First-principles data

Calculations on a 2D sheet of MgCl<sub>2</sub> (biaxial strain ε<sub>∥</sub> = -0.5%) with GW (G0W0@r2SCAN) (remark: doubtful) yield a calculated smallest direct gap of 10.07 eV.